Computed values

At the DFT (PBEsol) level, calcium carbide-II shows a shortest distance from Ca to another atom of 2.541 Å.